Simulation summary

We ran SCAN on HfTaMoC$_{3}$ in P$\bar{3}$m1 (pressure: 5 GPa) and found that its density of states within about 0.4 eV of the Fermi energy is 0.330 states/eV per atom.

When RuV$_{2}$NbO$_{8}$ in Cm (+2.25% [001] uniaxial strain, lateral dimensions fixed) is calculated with DFT (PBE), the density of states within about 0.4 eV of the Fermi energy is 0.326 states/eV per atom, the DOS spin polarization near E$_{F}$ is 51.94 % and the highest spin magnetic moment among all atomic sites is 0.846 μ_B.

We ran rev-vdW-DF2 on Ta$_{5}$N$_{6}$ in P6$_{3}$/mcm (remark: doubtful) and found that its density of states within about 0.4 eV of the Fermi energy is 0.279 states/eV per atom.

When ordered Hf$_{0.25}$Ti$_{0.75}$N in C2/m ((100) in-plane biaxial strain of +2.4%) is calculated with DFT (PBEsol), the density of states within about 0.4 eV of the Fermi energy is 0.405 states/eV per atom, the strain energy per atom is 18.36 meV per atom and the average in-plane stress (tensile positive) is 12.14 GPa.

We ran DFT (r2SCAN) on Al$_{6}$P$_{2}$As$_{3}$Sb in P3m1 and found that its density of states within about 0.4 eV of the Fermi energy is 0.257 states/eV per atom.

We ran DFT (PBE) on Hf2Ta3WC6 in Cm (+2% biaxial strain in the (001) plane, other dimensions held) and found that its density of states within about 0.4 eV of the Fermi energy is 0.322 states/eV per atom, its strain energy per atom is 19.34 meV per atom and its average in-plane stress (tensile positive) is 13.06 GPa.

We ran PBE+D3(BJ) on Sn$_{5}$CdO$_{6}$ in Pmm2 ((001) in-plane biaxial strain of -0.5%) (remark: doubtful) and found that its density of states within about 0.4 eV of the Fermi energy is 0.129 states/eV per atom.

We ran DFT (PBE) on Ta$_{7}$TiC$_{8}$ in Pmmm and found that its density of states within about 0.4 eV of the Fermi energy is 0.312 states/eV per atom.

When Ti$_{2}$Ni$_{2}$Cu$_{2}$Al$_{9}$ in P3m1 is calculated with DFT (r2SCAN), the density of states within about 0.4 eV of the Fermi energy is 0.446 states/eV per atom.

We ran DFT (PBEsol) on ZrSi in Cmcm and found that its density of states within about 0.4 eV of the Fermi energy is 0.449 states/eV per atom.

When TiTa$_{2}$Nb$_{3}$N$_{6}$ in Cm (under +6.75% shear between [001] and [010]) is calculated with LAK, the density of states within about 0.4 eV of the Fermi energy is 0.332 states/eV per atom.

When ordered Ni$_{2}$Si$_{0.25}$Ge$_{0.75}$ in P$\bar{6}$m2 is calculated with DFT (PBE), the density of states within about 0.4 eV of the Fermi energy is 0.564 states/eV per atom.

When Mo$_{2}$Cr$_{2}$CN$_{3}$ in P$\bar{6}$m2 (P$\bar{6}$m2 ordered phase, 20% dissimilar pairs) is calculated with DFT (r2SCAN), the density of states within about 0.4 eV of the Fermi energy is 0.482 states/eV per atom.

When Sn$_{8}$C$_{7}$Ge in P3m1 is calculated with DFT (r2SCAN) (remark: doubtful), the density of states within about 0.4 eV of the Fermi energy is 0.116 states/eV per atom.

When ZrTiV2O8 in Imm2 is calculated with DFT-LDA, the density of states within about 0.4 eV of the Fermi energy is 0.369 states/eV per atom, the DOS spin polarization near E$_{F}$ is 67.31 % and the highest spin magnetic moment among all atomic sites is 0.728 μ_B.

We ran DFT (PBEsol) on NbW$_{3}$S$_{8}$ in Pmm2 (remark: doubtful) and found that its density of states within about 0.4 eV of the Fermi energy is 0.230 states/eV per atom.

When ordered Hf$_{0.25}$Zr$_{0.75}$Se$_{2}$ in C2/m is calculated with DFT (PBEsol), the density of states within about 0.4 eV of the Fermi energy is 0.358 states/eV per atom.

When HfZrTiN$_{3}$ in P3m1 ((0001) in-plane biaxial strain of -0.8%) is calculated with WC, the density of states within about 0.4 eV of the Fermi energy is 0.349 states/eV per atom.

When Ti$_{8}$N$_{5}$ in P$\bar{4}$m2 is calculated with DFT (PBEsol), the density of states within about 0.4 eV of the Fermi energy is 0.551 states/eV per atom.

When ordered Sn$_{0.5}$Ge$_{0.5}$ in Pm (under +1.12% shear between [010] and [001]) is calculated with DFT (PBEsol), the density of states within about 0.4 eV of the Fermi energy is 0.086 states/eV per atom, the strain energy per atom is 0.284 meV per atom and the shear stress component is 0.317 GPa.

When PbRu3O8 in C2/m (-2% uniaxial strain along [001]) is calculated with WC, the density of states within about 0.4 eV of the Fermi energy is 0.587 states/eV per atom.

We ran DFT-LDA on W$_{2}$MoReTe$_{8}$ in Pm and found that its density of states within about 0.4 eV of the Fermi energy is 0.371 states/eV per atom.

We ran DFT (PBEsol) on MnP-type FeP (remark: doubtful: the average over energy may be far from the value at the Fermi level itself, and can even change the other way) and found that its density of states within about 0.4 eV of the Fermi energy is 0.460 states/eV per atom.

When WGeSi in Amm2 is calculated with DFT (r2SCAN) (remark: doubtful), the density of states within about 0.4 eV of the Fermi energy is 0.144 states/eV per atom.

We ran DFT-LDA on TaTi$_{3}$O$_{8}$ in C222 (remark: doubtful) and found that its density of states within about 0.4 eV of the Fermi energy is 0.377 states/eV per atom and its DOS spin polarization near E$_{F}$ is 9.02 %.

When In2Al4PAs5 in P3m1 (+5.4% shear strain between [1-100] and [11-20]) is calculated with DFT (PBEsol), the density of states within about 0.4 eV of the Fermi energy is 0.306 states/eV per atom, the strain energy per atom is 4.593 meV per atom and the shear stress component is 1.484 GPa.

We ran DFT (PBEsol) on Pb2SnHgTe4 in P4/mmm and found that its density of states within about 0.4 eV of the Fermi energy is 0.271 states/eV per atom and its energy relative to the ordered P4mm structure is 0.613 meV per atom.

We ran DFT (r2SCAN) on TiNb3C2N2 in P3m1 and found that its density of states within about 0.4 eV of the Fermi energy is 0.473 states/eV per atom.

When NbWTa2S3Te3Se2 in P3m1 (-3% biaxial strain in the (0001) plane, other dimensions held) is calculated with rVV10, the density of states within about 0.4 eV of the Fermi energy is 0.691 states/eV per atom and the average in-plane stress (tensile positive) is -5.490 GPa.

We ran DFT (r2SCAN) on MnFeNi$_{2}$ in P4/mmm ((001) in-plane biaxial strain of -3%, no out-of-plane cell relaxation) and found that its density of states within about 0.4 eV of the Fermi energy is 0.614 states/eV per atom and its highest spin magnetic moment among all atomic sites is 3.224 μ_B.

When Ta6CN5 in P2/m is calculated with SCAN, the density of states within about 0.4 eV of the Fermi energy is 0.352 states/eV per atom.

We ran DFT (PBEsol) on FeTeS in P21/c (+2% uniaxial strain along [010], other dimensions held) (remark: doubtful) and found that its density of states within about 0.4 eV of the Fermi energy is 0.572 states/eV per atom.